DFT results

RPBE predicts that an isolated Pd adatom at the A-type step (square microfacet) of Au(111) has a step-foot site energy referenced to the terrace of -0.648 eV.
r2SCAN+rVV10 gives the band of the antisymmetric stretch of H bonded to Mo and Si (mixed with the symmetric stretch of H bonded to Mo and Si; 2 modes per cell) at the reacting site after the step SiH4 → SiH3* + H* on clean (110) surface of molybdenum (lateral cell size 1.1 nm²) (remark: not checked against measurements; the product may have lower forms) an IR band intensity per simulation cell (electric field along the surface normal) of 3.0 km/mol.